DFT results

Crystal & Symmetry & Theory & Result \\
\hline
triclinic LiSiSe$_{2}$ & P$\bar{1}$ & r2SCAN meta-GGA & cell volume per atom 23 Å³/atom \\
orthorhombic Sn$_{2}$AlAg$_{5}$ & Pmm2 & r2SCAN meta-GGA & G 17 GPa; Young's modulus 48 GPa \\